Calculated properties

formula	symmetry	system	theory	remark	energy of substitution [eV]
HfNb2Ti3C6	C2/m	B substituting for C (site 2 of 2), 1 in 18	OFR2	doubtful: it includes the strain energy of another functional's geometry	0.75
CuMgCa	P31m, #157	point defect Au_Cu (next to 3 Ca and 6 Mg), sublattice concentration 1/18	DFT (r2SCAN)	-	-1.63
Sn3TiS2Se6	P3m1, #156	point defect Zr_Ti, sublattice concentration 1/4	optB88-vdW	doubtful: it includes the strain energy of another functional's geometry	-0.94
LaZnIn	P63mc	Cd substituting for Zn, 1 in 8	DFT (LDA)	doubtful: it includes the strain energy of another functional's geometry	-0.05
Pd5InSe	P4/mmm	S substituting for Se, 1 in 4	DFT (PBEsol)	-	-0.12
In4TeSe2S	Pm	Ge substituting for In (site 4 of 8), 1 in 16	PET-OMat-S+D3(BJ) (machine-learned potential)	-	1.24
AlCo2Si2	P-3m1, #164	point defect Sb_Co, sublattice concentration 1/12	r2SCAN-L	doubtful: it includes the strain energy of another functional's geometry	5.18
Hg2GeTe4	I-4	Al substituting for Hg (site 2 of 2), 1 in 10	DFT (PBEsol)	doubtful	-0.52
BaCaMg	I4mm	Cu substituting for Mg, 1 in 9	hybrid DFT (HSE06)	-	0.32
PtLa2Se	R-3m, #166	point defect Cl_Se, sublattice concentration 1/7	DFT (LDA)	doubtful: it includes the strain energy of another functional's geometry	-0.08
Hf5Si3	P63/mcm, #193	point defect Ca_Hf (15-fold site), sublattice concentration 1/20	PET-OMat-S (machine-learned potential)	-	1.44
InGaS2Se	Cm	As substituting for S (next to 1 Ga and 2 In), 1 in 12	DFT (PBEsol)	-	1.31